DFT results

tetragonal CaWO₄ / hybrid DFT (HSE06) / theoretical minimum direct band gap: 5.83 eV / density: 6.05 g/cm^3 / formation energy with respect to competing phases: -115 meV per atom; vs observed: density = 6.1 g/cm³ (scheelite, synthetic)
AgZn2AlO4 [I-42m] / DFT (r2SCAN) / density: 5.64 g/cm^3 / formation energy with respect to competing phases: 90 meV per atom
Ta₄N₅ [I4/m] / r²SCAN, at 300 K with vibrations / equilibrium volume at room temperature (r2SCAN + phonons): 11.26 Å^3/atom
NbBr₄ [C2/m], (201̄)-oriented surface / r²SCAN+rVV10 / E_surf: 0.1 J m⁻²
Sc₂TiO₅ [Cmcm], (110)-oriented surface / DFT (r2SCAN) / valence band maximum below the vacuum level: 6.4 eV
CsZnAuSe₂ [Cmme] / DFT (r2SCAN) / magnetic moment: 0.0 Bohr magnetons per atom
SrCa₃O₄ [Pm3̄m] / DFT (r2SCAN) / largest principal value of the r2SCAN BTE lattice thermal conductivity tensor at room temperature: 10.97 W/m·K
Ta₃AlC₂ MAX phase, (202̄1)-oriented surface / r²SCAN+rVV10 / E_surf: 2.8 J m⁻²
Zr₂As₃Se [P4mm] / r²SCAN with the coupling to phonons / linear specific heat coefficient γ_el (r2SCAN, incl. any SOC correction): 3.62 mJ/(mol K²)
Ag₂AlBSe₄ [I4̄] / hybrid DFT (HSE06) / magnetic moment: 0.0 Bohr magnetons per atom
SrV4O10 [P-1] / r²SCAN+U / shear modulus of elasticity: 46 GPa / Young's modulus (Y): 119 GPa
Pb₃Bi₂Po₂S₄ [R3̄m] / r²SCAN+rVV10 / magnetic moment: 0.0 Bohr magnetons per atom
Nd₄O₄Se₃ [Amm2] / r²SCAN+rVV10 / shear modulus of elasticity: 33 GPa / Young's modulus (Y): 89 GPa
PbGeTeO₆ [P312] / DD-RSH-CAM with spin-orbit coupling / theoretical E_g: 4.5 eV
ThScSn [I4/mmm] / DFT (r2SCAN) / ΔH_f: -0.6 eV/atom
ScGaO₃ [C2/m], temperature: 300 / Boltzmann equation in r²SCAN / mean phonon thermal conductivity at room temperature calculated with the r2SCAN functional: 22.08 W/m·K / 300 K lattice thermal conductivity (LTC) in the lowest-κ direction from r2SCAN Boltzmann transport calculations: 15.75 W/m·K / lattice thermal conductivity anisotropy ratio κ_max/κ_min at room temperature (BTE, r2SCAN): 2.06 / r2SCAN BTE mode-averaged phonon linewidth normalized by frequency at room temperature: 1.00 % / wave-like tunneling fraction of the lattice thermal conductivity at room temperature from the Boltzmann transport equation with r2SCAN: 1.32 %
Mg₃Nb₂O₈ [C2/m] / hybrid DFT (HSE06) / theoretical minimum direct band gap: 6.07 eV / theoretical electronic band gap E_g with SOC included: 5.93 eV
Ca3Cu2(AsO4)4 [P1] / strained cells' stresses (r²SCAN+U) / P-wave modulus M as provided to AMSET: 64 GPa
D022 NbGa₃ / linear response in PBEsol / electron-phonon coupling strength: 0.12
ScPtAl [P-62m] / Eliashberg theory (on r²SCAN's linear response, with PBEsol's spin-orbit correction) / ξ_clean (r²SCAN, incl. spin-orbit coupling correction, if any): 232 nm / product λ⟨ω²⟩ of EPC constant and mean square phonon frequency in r2SCAN, with any SOC correction: 198 meV² / logarithmic average phonon frequency ω_log in r2SCAN, including any spin-orbit correction: 12.5 meV
Ti₃ON [C2/m] / DFT (r2SCAN) / average volume per atom: 11 Å^3/atom
LiLaW2O8 [P-1] / r²SCANh (remark: without LO-TO splitting) / highest phonon wavenumber at q = 0 (without LO–TO splitting): 950 1/cm
MgAl₂SiN₄ [I4̄2m], temperature: 300 / DFT (PBEsol) / lattice thermal conductivity κ_l parallel to c at room temperature from Boltzmann transport calculations with the PBEsol functional: 105.15 W/m·K
SrMg₂N₂ [P3̄m1] / DFT (r2SCAN) / density: 3.81 g/cm^3 / formation energy with respect to competing phases: -29 meV per atom / cohesive energy E_c: 3.84 eV/atom